La2Cu4Ga3Sn (P-4m2) | r2SCAN | shortest Cu–Ga bond length 2.45 Å | shortest Cu–Sn bond length 2.60 Å | shortest La–Cu bond length 3.25 Å
Au3In3Sb (R-3) | r2SCAN | shortest Au–In bond length 2.77 Å | shortest Au–Sb bond length 2.88 Å